Within scalar-relativistic PBE0, a neutral Be atom interacting with a neutral As atom in vacuum (lowest-energy state found, zero impact parameter, as a function of c.m. collision energy) (remark: not checked against measurements) is found to have an internuclear separation at closest approach for E = 1000 eV of 0.3123 Å and an internuclear separation at closest approach for E = 3000 eV of 0.1879 Å.
Within scalar-relativistic PBE0, an isolated pair of neutral Be and Mg atoms (lowest electronic state found, head-on collision, by centre-of-mass energy) (remark: not checked against measurements) is found to have an internuclear separation at closest approach for E = 1 eV of 2.088 Å, an internuclear separation at closest approach for E = 3 eV of 1.729 Å, an internuclear separation at closest approach for E = 10 eV of 1.275 Å, an internuclear separation at closest approach for E = 30 eV of 0.882 Å, an internuclear separation at closest approach for E = 100 eV of 0.603 Å and an internuclear separation at closest approach for E = 300 eV of 0.4045 Å.
Within scalar-relativistic r²SCAN, a neutral H atom interacting with a neutral P atom in vacuum (lowest-energy state found, zero impact parameter, as a function of c.m. collision energy) (remark: not checked against measurements) is found to have an internuclear separation at closest approach for E = 1 eV of 0.989 Å, an internuclear separation at closest approach for E = 3 eV of 0.929 Å, an internuclear separation at closest approach for E = 10 eV of 0.800 Å, an internuclear separation at closest approach for E = 30 eV of 0.627 Å, an internuclear separation at closest approach for E = 100 eV of 0.4012 Å and an internuclear separation at closest approach for E = 300 eV of 0.228 Å.
a neutral F atom interacting with a neutral Xe atom in vacuum (lowest-energy state found, zero impact parameter, as a function of c.m. collision energy) was studied in scalar-relativistic r²SCAN (remark: not checked against measurements), where its internuclear separation at closest approach for E = 1 eV equals 1.801 Å, its internuclear separation at closest approach for E = 3 eV equals 1.643 Å, its internuclear separation at closest approach for E = 10 eV equals 1.417 Å, its internuclear separation at closest approach for E = 30 eV equals 1.196 Å, its internuclear separation at closest approach for E = 100 eV equals 0.955 Å and its internuclear separation at closest approach for E = 300 eV equals 0.724 Å.